First-principles data

(101) surface of α-cristobalite SiO2 with 4.9 F/nm², ligand transfer F* + B(OCH3)3 → OCH3* + BF(OCH3)2, which hands OCH3 to a top Si atom (originally bonded to 3 O and 1 F), periodic surface cell, 1.63 nm² in area | rev-vdW-DF2//r2SCAN+rVV10 (remark: r2SCAN+rVV10 missed its lab check on barriers) | intrinsic activation energy (relative to the adsorbed reactant) 0.83 eV | ΔETS (relative to the separated reactants) 0.52 eV | reverse barrier from the adsorbed products 0.75 eV | overall activation barrier including product desorption (maximum energy increase from any state to a subsequent one) 0.83 eV
Ge(111) surface with each topmost Ge atom bonded to one H atom, etch step (*Ge)SiH2(OH) + H2O(g) → *GeH + SiH2(OH)2(g) (H2O breaking the last Si-Ge back bond), simulation box with 1.25 nm² in-plane area | HSE06-D3(BJ)//r2SCAN+rVV10 with a ωB97M-V cluster correction (remark: r2SCAN+rVV10 missed its lab check on barriers) | energy barrier from the adsorbed reactants to the transition state 1.24 eV | ΔETS vs. isolated reactants 0.89 eV | reverse barrier from the adsorbed products 1.81 eV